DFT results

gas-phase dissociative electron attachment e⁻ + GaCl2(dmp) → GaCl(dmp)⁻ + Cl, dmp: 3-dimethylaminopropyl
functional: PBE0-D3(BJ)//ωB97X-D3(BJ)
remark: not checked against measurements
thermochemical threshold at 0 K: 3.40 eV

gas-phase dissociative electron attachment e⁻ + Ir(NMe2)2 → Ir(NMe2) + NMe2⁻
functional: r²SCAN-D4//ωB97X-D3(BJ)
remark: not checked against measurements
thermochemical threshold at 0 K: 3.03 eV

CH$_{3}$NH$_{2}$* fragmentation step giving CH$_{3}$* + NH$_{2}$* on a CoAl(110) slab with an Al/Co mixed termination
functional: harmonic transition-state theory on r²SCAN+rVV10//rev-vdW-DF2
remark: the same calculation in rev-vdW-DF2 missed its lab check on barriers; the slab's lower magnetic state isn't used
log10 k$_{fwd}$ (s⁻¹) at 200 °C: -8.9
log10 k$_{fwd}$ (s⁻¹) at 300 °C: -4.9
log10 k$_{fwd}$ (s⁻¹) at 400 °C: -2.2
log10 of the reverse rate constant in s⁻¹ at 300 °C, per site at unit coverages: -10.8
log10 of the reactive sticking coefficient at 300 °C: -11.2

heavily Ta-doped In$_{2}$O$_{3}$ (Ia-3) with 3.12% substitution on the In sublattice (9.5×10²⁰ cm⁻³), periodic array of neutral dopants, site beside 6 O, at the undoped r2SCAN lattice, site symmetry 2, no spin-orbit coupling
functional: TASK on r²SCAN geometries
remark: not checked against measurements; another form is close in energy, and other methods may prefer it
shift of the valence band maximum on doping, referenced to the host atomic cores: -0.082 eV
spectral weight retained by the valence band edge: 89 %
Ta share of the VB edge: 0.0 %
conduction-band shift ΔE$_{c}$ relative to the undoped crystal, aligned at the host cores: -0.086 eV
unfolded spectral weight of the conduction band minimum: 99 %
tantalum character of the conduction band edge: 0.8 %

Hf$_{0.5}$Zr$_{0.5}$O$_{2}$:Lu (Pca2₁, 6.25% cation-site substitution, 1.56% of O sites vacant for charge balance), (001) film at -2% biaxial strain, one quasi-random Hf15Zr15Lu2O63 cell
functional: r²SCAN+rVV10
remark: not checked against measurements
cell parameter a: 5.150 Å
cell parameter b: 4.950 Å
lattice parameter c: 5.155 Å

3C-SiC, silicon vacancy (VSi), 3C polytype, charge +1, spin 1/2, about C2v symmetry, nucleus: Si with 4 C at 1.86 to 1.90 Å, 3.72 Å from the atom with the most spin, mean of 4 alike
functional: DD-PBE0 on HSE06 geometries
remark: a lower, rearranged state exists; the state is in doubt; may be spin-contaminated; the isotropic part lacks core polarization
²⁹Si Fermi contact term: -10.7 MHz
²⁹Si anisotropic hyperfine parameter b (with A∥ = a + 2b): -0.51 MHz

amorphous WO$_{3}$ with 4.1 × 10¹⁴ OH/cm² (model of W native oxide), reaction Hf(OtBu)4 → Hf(OtBu)3* + OtBu* (Hf(OtBu)4 = tetrakis(tert-butoxo)hafnium), 1.46 nm² cell, gas at 10 Pa
functional: transition-state theory on ωB97M-V//r²SCAN+rVV10
remark: r2SCAN+rVV10 missed its lab check on sticking probabilities; a higher saddle may lie on the way; one patch of a glass that a learned potential made; the product can fall back, so it assumes a further step that takes 1 s; with estimated vibrations
base-10 logarithm of the per-site net rate in s⁻¹ at 150 °C, assuming no competing reactions: -2.3
base-10 logarithm of the per-site net rate in s⁻¹ at 250 °C, assuming no competing reactions: -4.9
base-10 logarithm of the per-site net rate in s⁻¹ at 350 °C, assuming no competing reactions: -7.1
base-10 logarithm of the per-site net rate in s⁻¹ at 450 °C, assuming no competing reactions: -8.7

BuPO3H2 adsorbed on hydroxylated monoclinic HfO2(-111), with 2.3 terminal OH and 2.3 bridging OH per nm², coverage 0.76 per nm², reacted: split into C4H10PO3 (on Hf) and H (on O), 1 O-H bond opened
functional: ωB97M-V//r²SCAN+rVV10
remark: not checked against measurements; other products may be lower
energy change on reactive adsorption of the gas-phase molecule (negative if exothermic): -3.67 eV

amorphous MoO3 with 4.1 OH per nm² (a model of molybdenum's native oxide), tricarbonyl(trimethylenemethane)ruthenium adsorbed on a full inhibitor layer of 3-hexyne (bound by hexyne + H* → C6H11*; 2.7 per nm²), 1.46 nm² cell, gas at 10 Pa
functional: transition-state theory on optB88-vdW//r²SCAN+rVV10
remark: not checked against measurements; one patch of a glass that a learned potential made; with estimated vibrations
log₁₀ of the equilibrium fractional surface coverage of the undissociated molecule at 250 °C, reactions excluded: -7.7

coincidence interface of Ru(0001) with bcc Ta(110), matched at 6:5 surface cells, rotated by 19.5°, Ta strained by 0.2% and -1.8%
functional: r²SCAN+rVV10
remark: not checked against measurements; an idealized interface
work of separation for cohesive failure in the Ru, leaving its interfacial layer bonded to the other side: 5.63 J/m²

gas-phase Sn(OAc)⁺ production via e⁻ + Sn(OAc)$_{2}$ → Sn(OAc)⁺ + OAc + 2e⁻
functional: PBE0-D3(BJ)//ωB97X-D3(BJ)
remark: not checked against measurements
thermochemical threshold at 0 K: 10.57 eV

bare Si(100), with buckled dimers (p(2×2)), band of the symmetric N-C stretch of CH3 bonded to N (mixed with the rock of CH3 bonded to N; Si-N stretch of N bonded to two C and Si; one mode per cell) at the reacting site after the step SiMe3(NMe2) → SiMe3* + NMe2*, 1.2 nm² cell
functional: DFT (PBEsol)
remark: the product may have lower forms
average length of the stretching bonds: 1.445 Å

the reaction AlH(CH3)2F* → Al(CH3)2F* + H* on Al/Ir-terminated IrAl(110)
functional: RPBE//rev-vdW-DF2
remark: a bond is so stretched that an adsorbate may be little more than its pieces
activation energy (E$_{a}$) relative to the adsorbed reactant state: 0.13 eV

adsorbed CF$_{2}$ on rutile TiO$_{2}$(110) after fluorination to 5.2 terminal plus 5.2 bridging F per nm², coverage 0.87 per nm², intact
functional: r²SCAN+rVV10
remark: the surface is metastable, as it has a lower form; at best metastable, as a reacted form is lower in r2SCAN+rVV10
shortest C-Ti bond length between adsorbate and surface: 2.22 Å
largest C-F bond length change upon adsorption: -0.036 Å

wurtzite BeO (space group P63mc), Mg on Be's site, charge -2, no free-carrier scattering, 1e20 defects/cm³, averaged over directions
functional: PBEsol (partly with r²SCAN force constants) + T-matrix and Boltzmann transport
remark: the same calculation in r2SCAN missed its lab check on dopants that give free carriers; the defect's scattering is probably a little low
suppression of the phonon thermal conductivity at room temperature: 74 %
excess thermal resistivity at room temperature: 7.6 m K/kW

atomic Mo adsorbed on Mo/N-terminated β-Mo2N(001)
functional: RPBE//rev-vdW-DF2
remark: the same calculation in rev-vdW-DF2 missed its lab check
formation energy against Mo(s): 2.14 eV

amorphous InGaZnO_x (In/Ga/Zn molar ratio 2/1/1), O atom (bonded to 1 Ga and 2 Zn; 1.74 Å from the defect) at interstitial H (charge -1; as a hydroxyl; nearest metals Ga at 2.3 Å, Ga at 2.4 Å, Zn at 2.6 Å, Zn at 2.6 Å and Zn at 2.6 Å)
functional: r2SCAN meta-GGA
remark: such values missed their lab check; a learned potential made the glass; it may ionize in a larger cell; metals trap two of the electrons, and in HSE06 such forms are almost never as stable as charge +1
¹⁷O quadrupole coupling constant (C_Q): -4.50 MHz
EFG asymmetry parameter η: 0.73

amorphous Ga2O3, O atom (bonded to 3 Ga; 2.99 Å from the defect) at an O vacancy holding one H (charge +1; as H on metal; the missing O was bonded to 4 Ga; nearest metals Ga at 1.8 Å, Ga at 2.1 Å, Ga at 2.2 Å, Ga at 2.3 Å and Ga at 3.4 Å)
functional: LAK on r²SCAN geometries
remark: such values missed their lab check; a learned potential made the glass
¹⁷O quadrupole coupling constant (C_Q): 4.90 MHz

Zn-doped ferromagnetic Co(0001) (one Co site substituted, 1.9 Å below the surface)
functional: rev-vdW-DF2
remark: this method missed its lab check on pure metals
Zn_Co defect formation energy (μ_Zn from solid Zn, μ_Co from ferromagnetic bulk Co): 0.25 eV
energy change on moving the impurity to this site from an equivalent site 4.0 Å below the surface: 0.10 eV

wet-etch step in which NH$_{3}$ in water breaks the Mo-O bond of the MoO$_{3}$ cluster model MoO$_{2}$(OH)-OMoO$_{2}$OH, 3 further explicit waters, etchant at 1 mol/L, a path on which the metal first binds the new group
functional: ωB97M-V/C-PCM//B3LYP-D4
remark: this method missed its lab check; the metal has fewer neighbors than in many solids, so may react far more easily than its film; the metal may hold too few waters; ωB97M-V's barriers on metals are below measured ones; forms with a further bridge, which can be much lower, were left out
Δ‡G at 25 °C (greatest increase from the reactants or any preceding local minimum): 63.1 kJ/mol
log10 k (Eyring, per bond, k in s⁻¹, 25 °C, 1 M etchant): 1.7

CH$_{2}$C(C)CHC* → CH$_{2}$CCHC* + C* on Ru(0001)
functional: RPBE//rev-vdW-DF2
remark: not checked against measurements
energy of reaction with all species adsorbed separately: 0.19 eV

amorphous InGaZnO_x (In/Ga/Zn molar ratio 5/1/3), O atom (neighbours Zn at 1.99 Å (which has 4 O), In at 2.13 Å (6 O), In at 2.21 Å (5 O), In at 2.31 Å (6 O)), defect-free, quenched sample 2, 1 eV broadening, energy scale calibrated to ZnO's measured peak
functional: r²SCAN with half a core hole
remark: not checked against measurements; a learned potential made the glass
O K-edge absorption cross section at the 1st of 2 peaks: 1.08 Mb
absolute height of the 2nd of 2 peaks in the oxygen K-edge absorption spectrum: 1.03 Mb

gaseous SiF3(NHMe)⁻, doublet, anion of: trifluoro(methylamino)silane
functional: ωB97X-D3(BJ)
remark: the ion is at best metastable
Hirshfeld charge of the silicon atom: 0.18 e
least positive fluorine partial atomic charge (Hirshfeld): -0.30 e
Hirshfeld charge of the most positive fluorine atom: -0.29 e
Hirshfeld charge on the methylamido ligand: -0.27 e
integrated spin density on the Si atom (Hirshfeld partitioning): 0.71
lowest integrated spin density on a single F atom (Hirshfeld partitioning): 0.03

atomic fluorine adsorbate on unpassivated NiAl(110), coverage 1.08 per nm²
functional: r²SCAN+rVV10
total Bader charge summed over the adsorbate atoms, net of nuclear charge: -0.89 e
adsorbate-induced work function change: 0.49 eV
size of the Hirshfeld-partitioned spin moment on the adsorbed species: 0.00 μB